Within r2SCAN+rVV10, ZrTiS$_4$ (zirconium titanium sulfide) [P$\bar{3}$m1] is found to have a theoretical band gap of 0.3 eV.

chalcopyrite AgAlSe$_2$ was studied in HSE06@PBE, where its theoretical band gap equals 2.2 eV. Measurements on it find a band gap of 2.55 eV (chalcopyrite).